Calculated properties

Task: estimate the ωB97M-V/SMD//B3LYP-D4 result for aqueous Si–N bond cleavage by H2O, assisted by H₃PO₄, in the hydrogen-rich nitride or polysilazane cluster model SiH(NH₂)₂-NHSiH₃ (3 further explicit waters, etchant at 1 mol/L, associative path) (remark: this method missed its lab check; no saddle was found, so a constrained structure stands in for it).
Answer: Gibbs energy of the eighth transition state relative to the separated reactants (Si-N breaks, 25 °C) -24.8 kJ/mol